Crystal	Space group	System	Theory	Remark	Electron effective mass [m_e]	lab value
Ta2O5	P-1	on the lattice of V2O5	r²SCAN+D3(BJ)	-	0.87	-
InSnCrCl₆	P3	-	rVV10	-	1.69	-
CaAg₂S₂	P3̄m1	pressurized to 20 GPa	TASK	-	0.28	-
SnGeSi₆	I4̄	(100) in-plane biaxial strain of +1.2%	GGA-PBEsol	doubtful: the gap is so narrow that the bands may be inverted	0.26	-
C₁₀H₁₀F₆ClN₂P	C2/m	-	r²SCAN+rVV10	doubtful	3.25	-
Ga₅Al₃TeSe₇	P3m1	pressurized to 1.5 GPa	r²SCAN+D3(BJ)	-	0.47	-
K2CP2	I4/mmm	-	r²SCAN	-	0.91	-
Mg₂SnZnO₄	P2/m	pressurized to 8 GPa	r²SCAN	-	0.43	-
CH₇N₇O₄	Pc	pressurized to 4 GPa	HSE06+D3(BJ)	-	3.33	-
RbScHf₂O₆	P4/mmm	-	GGA-PBEsol	-	0.73	-
monoclinic zirconium(IV) oxide	-	+2.25% [100]/[010] shear strain	HSE	-	1.58	-
C₅H₅BO₄	P2₁/c	-	HSE06+D3(BJ)	doubtful	6.27	-
HgCd₃Zn₄Te₈	R3m	-	GLLB-SC	-	0.07	-
diniobium pentoxide (Nb₂O₅)	P1̄	pressurized to 16 GPa	rev-vdW-DF2	-	1.26	Nb2O5 (phase not stated) at ambient pressure: electron mass 3 m_e (density-of-states)
Cs₄CdSc₂Cl₁₂	R3̄m	+3.38% [112̄0]/[11̄00] shear strain	GGA-PBEsol	doubtful	1.86	-
Mg2Hg3ZnS6	P3m1	-	HSE	-	0.16	-
C13H10N4O5	C2	at 1.5 GPa	rVV10	doubtful	2.93	-
Zn₂LuSbO₆	C2/m	-	TASK	-	0.32	-
Ag₂HfWO₆	R3	-	r²SCAN	-	1.26	-
BaTiO3	Amm2	-	PBEsol+D3(BJ)-ATM	-	0.63	BaTiO3 (P4mm): electron mass 6.5 m_e (n-type)
XeC₂O₄F₂	C2/m	-	rVV10	-	2.28	-
face-centered cubic argon	-	-	rVV10	-	0.54	electron mass 0.5 m_e (solid, from Wannier series of Xe impurity, impurity exciton spectra)
La₂AgAuO₄	P1̄	ε_[010] = -1%, uniaxial	r²SCAN	-	0.62	-
Cs2HgSe2	C2/m	-	GGA-PBEsol	-	0.37	-
Cd₂Al₃GaTe₈	C2	-	mBEEF	-	0.54	-
sodalite-type Sr₄Al₆O₁₂Te	-	-	HSE	-	0.38	-
Mg₂SnSiN₄	Ama2	-	AK13	-	0.28	-
gallium orthoniobate (GaNbO₄)	C2/m	ε_[100] = +1.5%, uniaxial	LDA	-	1.81	-
Fr₃NaBrCl₃	Amm2	-	r²SCAN	-	0.39	-
Ga₆Al₂Se₅S₃	P3m1	(0001) in-plane biaxial strain of +1.5%	HSE06+D3	-	0.63	-
silver(I) metaphosphate (AgPO₃)	R3̄	at the lattice parameters of AgVO₃	GGA-PBEsol	doubtful: the gap is so narrow that the bands may be inverted	0.22	-
CaSnSeO₆	P312	-	HSE	-	0.45	-